HSE06 run on Li3NpSn2S6 (No. 12) finished: theoretical band gap = 0.00 eV
r2SCAN run on Ba2MgAl7 (No. 115) finished: shear modulus = 38.7 GPa, Young's modulus = 92.8 GPa, Poisson ratio = 0.20, density = 3.33 g/cm³, hydrostatic bulk modulus = 50.9 GPa, universal anisotropy index = 0.14
r2SCAN run on ZrNiGa5 (P4/mmm) finished: mean Bader basin volume (Zr) = 14.6 Å³, mean Bader basin volume (Ni) = 13.5 Å³, mean Bader basin volume (Ga) = 16.9 Å³
r2SCAN run on Sr3YZn4 (P4/mmm) finished: absorption of a small sphere in water (400 to 700 nm) = 29 μm²/μm³, absorption of a small sphere in water (700 to 1350 nm) = 7.3 μm²/μm³